DFT results

compound  space group  method  remark  ω_max(Γ) [1/cm]
NiPo  P63/mmc  DFT (LDA)  without LO-TO splitting  182